Se(S) in IrSF (R3m, no. 160) (1 in 16) was studied in r2SCAN+D3(BJ), where its substitution energy E_sub equals 0.5 eV. Tl substituting for Cd in Cu2CdSiS2Se2 (C2) (1 in 4) was studied in r2SCAN+D3(BJ)-ATM, where its theoretical HOMO-LUMO gap equals 0.000 eV. Within HISS, the (11-20) surface of ordered Mg0.2Zn0.8S0.8Te0.2 (R3m, no. 160) (3.9 Å film) (remark: doubtful: it includes the strain energy of another functional's geometry) is found to have a surface energy γ of 0.3 J m⁻². The (100) surface of SrCu2AsSb (P4/nmm, no. 129) (4.4 Å film) was studied in r2SCAN+SOC (remark: doubtful: it includes the strain energy of another functional's geometry), where its surface energy γ equals 0.6 J m⁻². Within DFT (PBEsol), Fe(V) in zircon-type scandium orthovanadate (I4_1/amd, no. 141) (25% Fe) is found to have a cell spin magnetic moment of 3 μ_B and a maximum atom-resolved spin moment of 1.981 μ_B. Within HSE06 hybrid DFT, the (100) surface of Ag2Zn8Ga (C2/m) (13.4 Å film) (remark: doubtful: it includes the strain energy of another functional's geometry) is found to have a surface energy γ of 0.9 J m⁻². Within MACE-MPA-0 (machine-learned potential), Cd(Zn) (next to 4 Se) in Hg4Zn2Se3Te3 (P3m1, no. 156) (1 in 6) is found to have a substitution energy E_sub of -0.3 eV. CsBeCl3 (C2/m, no. 12) was studied in HSE06 hybrid DFT, where its average volume per atom equals 30 Å3/atom. Within GFN1-xTB (tight binding), SnBGe10 (P1, no. 1) (middle pair) is found to have an energy of the pair relative to the two isolated defects of -0.032 eV. Au(Co) (site 2 of 3) in Co5Al4Ge (P4/mmm, no. 123) (1 in 20) was studied in DFT (PBEsol), where its substitution energy E_sub equals 1.2 eV. Sb(Al) (site 1 of 2) in D022 tantalum trialuminide (1 in 27) was studied in HSE06 hybrid DFT, where its substitution energy E_sub equals 2.4 eV. Within DFT (PBEsol), neutral Vac(Ir) (next to 11 Ir and 1 Mn) in MnIr8 (I4/mmm, no. 139) (27-atom cell) (remark: doubtful) is found to have a cell spin magnetic moment of 4.624 μ_B. Pb(Bi) in BaSrBiSbO6 (R3, no. 146) (1 in 4) was studied in TM (remark: doubtful), where its cell spin magnetic moment equals 0.480 μ_B and its maximum atom-resolved spin moment equals 0.117 μ_B. Within HSE06 hybrid DFT, the (001) surface of HfFeGe (P4/nmm, no. 129) (12.4 Å film) is found to have a density of states N(E) averaged over approximately E_F ± 0.2 eV of 0.326 states/eV per atom. Within r2SCAN+SOC, a neutral Ag vacancy in SrAg2BiF8 (P-1) (36-atom cell, from the pure elements) (remark: doubtful: it includes the strain energy of another functional's geometry) is found to have a defect formation enthalpy ΔH_f of 2.0 eV. The (110) surface of CoCuAl2 (Fm-3m) (8.2 Å film) was studied in HSE06 hybrid DFT, where its work function equals 4.8 eV. Mo(V) (site 1 of 2) in ordered Ta0.5Nb0.5VO3 (R3, no. 146) (1 in 8) was studied in optPBE-vdW, where its density of states N(E) averaged over approximately E_F ± 0.4 eV equals 0.487 states/eV per atom, its spin polarization ratio near the Fermi energy equals 17.80 %, its cell spin magnetic moment equals 13.98 μ_B and its maximum atom-resolved spin moment equals 2.112 μ_B. Within HSE06 hybrid DFT, a neutral H interstitial in K2RuBr6 (C2/m) (36-atom cell) (remark: doubtful) is found to have a theoretical largest gap near E_F of 0.933 eV. Within optB86b-vdW, a neutral Ni-on-As antisite (site 2 of 3) in Ca2Pd3NiAs4 (P-4m2) (30-atom cell) is found to have a density of states N(E) averaged over approximately E_F ± 0.4 eV of 0.557 states/eV per atom. Cs2SeF4Cl2 (I4/m, no. 87) was studied in DFT (PBEsol), where its average volume per atom equals 28 Å3/atom. ReMoVSe5Te (Cm) was studied in r2SCAN+D3(BJ), where its ΔH_f equals -0.6 eV per atom. The (110) surface of Ru2Ir3Zn (P4/mmm, no. 123) (11.5 Å film) was studied in DFT (PBEsol), where its density of states N(E) averaged over approximately E_F ± 0.2 eV equals 0.976 states/eV per atom. NbZn (P4/nmm, no. 129) was studied in mBEEF, where its density of states N(E) averaged over approximately E_F ± 0.4 eV equals 0.799 states/eV per atom. FeSeO3F (P21/c) was studied in r2SCAN meta-GGA (remark: not the ground state), where its maximum atom-resolved spin moment equals 4.061 μ_B.